Computed values

r2SCAN+rVV10 gives the band of the bend of OH bonded to Si (mixed with the Si-O stretch of OH bonded to Si; motion of the slab's own bonds; one mode per cell) at the reacting site before the step O-H* + SiMe3(NMe2) → O-SiMe3* + HNMe2 on TMS-functionalized SiO2(101) (α-cristobalite, 2.4 OTMS and 2.4 OH per nm²) (in-plane cell area of 1.6 nm²) (remark: one of several forms of this termination; less sure, as it couples to atoms that were held) a share of the named motion in the band of 69 %.